{"formula": "m-ZrO2", "case": "Zr-site Mn, charge -1, spin 2, about C1 symmetry, nucleus: Zr with 7 O at 2.06 to 2.31 Å, 3.3 Å from the atom with the most spin", "xc": "PBEsol on HSE06 geometries", "remark": "not checked against measurements", "C_Q(⁹¹Zr) [MHz]": -27.4}